First-principles data

DFT (r2SCAN) run on LiGaTiGeO6 in Cm (remark: without LO-TO splitting) finished: ω_max(Γ) = 814 1/cm
r2SCANh run on W4Zn4Na2SiO16F6 in C2/m, monoclinic (remark: without LO-TO splitting) finished: ω_max(Γ) = 938 1/cm
DFT (r2SCAN) run on TiMgRb3Br9 in P6322, hexagonal (remark: without LO-TO splitting) finished: ω_max(Γ) = 333 1/cm
r2SCAN+rVV10 run on InSb2S4I in C2/m, monoclinic (remark: without LO-TO splitting) finished: ω_max(Γ) = 295 1/cm
HSEsol run on Al3ZnAs3S in Pmn21, orthorhombic (remark: without LO-TO splitting) finished: ω_max(Γ) = 389 1/cm
r2SCANh run on Ta4TlLi4Cs7O16 in Pm, monoclinic (remark: without LO-TO splitting) finished: ω_max(Γ) = 895 1/cm
DFT (r2SCAN) run on Al2Sr4NaB8O18Cl3 in P42nm, tetragonal (remark: without LO-TO splitting) finished: ω_max(Γ) = 1477 1/cm
DFT (r2SCAN) run on W4Nb3ZrMgLi3O24 in Pmm2, orthorhombic (remark: without LO-TO splitting) finished: ω_max(Γ) = 966 1/cm